Calculated properties

Task: estimate the r2SCAN result for MgRu2Sb in Fm-3m.
Answer: absorption of a small sphere in water (400 to 700 nm) 13 μm²/μm³ and absorption of a small sphere in water (700 to 1350 nm) 12 μm²/μm³

Q: What does r2SCAN give for tetragonal rubidium aluminum silicide RbAlSi in P4/nmm?
A: The absorption of a small sphere in water (400 to 700 nm) is 7.8 μm²/μm³ and the absorption of a small sphere in water (700 to 1350 nm) is 3.0 μm²/μm³.

Task: estimate the r2SCAN result for tetragonal Y-Mg-In compound Y4MgIn3 in I4/mmm.
Answer: absorption of a small sphere in water (400 to 700 nm) 15 μm²/μm³ and absorption of a small sphere in water (700 to 1350 nm) 3.6 μm²/μm³

Q: What does r2SCAN give for tetragonal Mg-In-Sn compound MgIn5Sn4 in P4/mmm?
A: The absorption of a small sphere in water (400 to 700 nm) is 4.7 μm²/μm³ and the absorption of a small sphere in water (700 to 1350 nm) is 1.1 μm²/μm³.

Task: estimate the r2SCAN result for Hf2Cu5Zn5 in Pmmm.
Answer: absorption of a small sphere in water (400 to 700 nm) 21 μm²/μm³ and absorption of a small sphere in water (700 to 1350 nm) 4.6 μm²/μm³

Task: estimate the r2SCAN result for monoclinic tantalum niobium carbide TaNb2C3 in C2/m.
Answer: absorption of a small sphere in water (400 to 700 nm) 23 μm²/μm³ and absorption of a small sphere in water (700 to 1350 nm) 5.2 μm²/μm³

Task: estimate the r2SCAN+rVV10 result for tetragonal ordered Sn0.75Ge0.25Te in P4/mmm.
Answer: absorption of a small sphere in water (400 to 700 nm) 7.4 μm²/μm³ and absorption of a small sphere in water (700 to 1350 nm) 1.5 μm²/μm³

Task: estimate the r2SCAN result for trigonal Ta-V-Al compound Ta3V8Al in P3m1.
Answer: absorption of a small sphere in water (400 to 700 nm) 10 μm²/μm³ and absorption of a small sphere in water (700 to 1350 nm) 3.7 μm²/μm³